Calculated properties

Within r2SCAN, a Ga atom (with a share of the trapped electrons; neighbours O at 1.93, 2.02 and 2.05 Å; nearest metal Zn at 2.47 Å; 1.67 Å from the defect) at an O vacancy holding one H (charge -1; as H on metal; the missing O was bonded to 2 Ga and 1 Zn; nearest metals Zn at 1.5 Å, Ga at 1.7 Å, Ga at 2.1 Å, In at 3.3 Å and In at 3.8 Å) in amorphous InGaZnO4 of low density (5.24 g/cm³) (remark: a learned potential made the glass; metals trap two of the electrons, and in HSE06 such forms are almost never as stable as charge +1) is found to have a change in s-orbital occupation in the atomic sphere relative to the same atom in the defect-free structure of 0.24.